[PBEsol+SOC] NiIr2 [Immm]: resistivity rise at 300 K = 0.37 % per K, resistivity at 77 K = 1.8 μΩ cm, resistivity of 8nm wire along best of three axes at 300 K = 16 μΩ cm, current weighted mean free path at 300 K = 5.4 nm, Drude lifetime at 300 K = 12 fs, electronic thermal conductivity by Wiedemann Franz at 300 K = 59 W/(m K)